compound & symmetry & theory & effective mass of electrons [m0] \\
\hline
Hf1 O8 Sn3 & C2/m, No. 12 & r²SCAN & 0.30 \\